compound; symmetry; theory; result
Mg4Sn3GeP8; P1; PET-OMAD-S (machine-learned potential); "shear modulus (Hill average) 25.25 GPa; Young's modulus (Hill average) 66.29 GPa; Poisson's ratio (Hill average) 0.313; longitudinal speed of sound in a polycrystal 5.276 km/s; transverse speed of sound in a polycrystal 2.754 km/s; elastic Debye temperature 317.5 K"
SrLa2HfO6; R3; MACE-MPA-0 (machine-learned potential); "shear modulus (Hill average) 47.54 GPa; Young's modulus (Hill average) 124.2 GPa; elastic constant C11 205.7 GPa; elastic constant C12 106.2 GPa; elastic constant C13 63.69 GPa; elastic constant C33 128.8 GPa"